{"formula": "SnGe4C", "sg": "I-4m2, No. 119", "case": "(001)-plane biaxial strain: +0.75%", "xc": "PBEsol", "E_strain [meV per atom]": 0.611, "direction-averaged in-plane stress σip (positive for tension) [GPa]": 0.822}
{"formula": "Sr2PtH4", "sg": "I4/mmm", "case": "+2% biaxial strain in the (001) plane", "xc": "PBEsol", "E_strain [meV per atom]": 3.124, "direction-averaged in-plane stress σip (positive for tension) [GPa]": 1.859}
{"formula": "BeCu2SnTe4", "sg": "I-4, No. 82", "case": "-1.6% axial strain in the [100] direction", "xc": "PBEsol", "E_strain [meV per atom]": 0.964, "uniaxial stress (tension positive) [GPa]": -0.718}
{"formula": "InSe", "sg": "C2/m", "case": "-0.75% biaxial strain in the (100) plane", "xc": "r2SCAN+rVV10", "remark": "doubtful: it relaxed to a cell whose proportions differ from the given one's by over 8%", "E_strain [meV per atom]": 0.547, "direction-averaged in-plane stress σip (positive for tension) [GPa]": -0.456}
{"formula": "BaTa2O6", "sg": "P-31m", "case": "-3% biaxial strain in the (11-20) plane", "xc": "r²SCAN", "E_strain [meV per atom]": 11.79, "direction-averaged in-plane stress σip (positive for tension) [GPa]": -4.057}
{"formula": "SiC", "sg": "C2/m", "case": "-3.6% uniaxial strain along [100]", "xc": "PBE0", "E_strain [meV per atom]": 19.97, "uniaxial stress (tension positive) [GPa]": -16.65}
{"formula": "antifluorite Li2O", "case": "-0.5% axial strain in the [001] direction", "xc": "rigid-ion Morse (force field)", "E_strain [meV per atom]": 0.070, "uniaxial stress (tension positive) [GPa]": -0.542}
{"formula": "In4AlP4Sb", "sg": "Imm2, No. 44", "case": "+0.75% axial strain in the [010] direction", "xc": "PET-OMAD-S (machine-learned potential)", "E_strain [meV per atom]": 0.333, "uniaxial stress (tension positive) [GPa]": 0.535}
{"formula": "Ag3SO4F", "sg": "P-43m, No. 215", "case": "under uniaxial strain of -3% in the [110] direction, other dimensions fixed", "xc": "TM", "E_strain [meV per atom]": 4.542, "uniaxial stress (tension positive) [GPa]": -3.110}
{"formula": "In2GaTeSe2", "sg": "P3m1, No. 156", "case": "+1.6% axial strain in the [11-20] direction", "xc": "PET-OMAD-S+D3(BJ) (machine-learned potential)", "E_strain [meV per atom]": 1.047, "uniaxial stress (tension positive) [GPa]": 0.809}
{"formula": "HfTiNb8", "sg": "Cmmm, No. 65", "case": "(010)-plane biaxial strain: +1.5%", "xc": "PBEsol", "remark": "doubtful", "E_strain [meV per atom]": 2.900}
{"formula": "MgZnO2", "sg": "Pmmn, No. 59", "case": "(100)-plane biaxial strain: +2%", "xc": "PBEsol", "E_strain [meV per atom]": 7.674, "direction-averaged in-plane stress σip (positive for tension) [GPa]": 6.571}
{"formula": "InSbS3", "sg": "Cmc2_1, No. 36", "case": "under uniaxial strain of +2.4% in the [010] direction, other dimensions fixed", "xc": "r2SCAN+D3(BJ)-ATM", "E_strain [meV per atom]": 1.304, "uniaxial stress (tension positive) [GPa]": 0.664}
{"formula": "HgZn4Se2Te3", "sg": "R3m, No. 160", "case": "-1.2% axial strain in the [11-20] direction", "xc": "r²SCAN", "E_strain [meV per atom]": 0.764, "uniaxial stress (tension positive) [GPa]": -0.748}
{"formula": "Cu2ZnSnSe4", "sg": "I-42m", "case": "+1% biaxial strain in the (110) plane", "xc": "PBEsol", "E_strain [meV per atom]": 1.558, "direction-averaged in-plane stress σip (positive for tension) [GPa]": 1.099}
{"formula": "LiCdPTe4", "sg": "I-4, No. 82", "case": "-1.6% axial strain in the [110] direction", "xc": "LDA", "E_strain [meV per atom]": 0.351, "uniaxial stress (tension positive) [GPa]": -0.222}